formula	symmetry	case	method	surface energy [J m⁻²]
ZrTiSi2	Pmc21	(010) surface, 10.2 Å film	LDA	2.64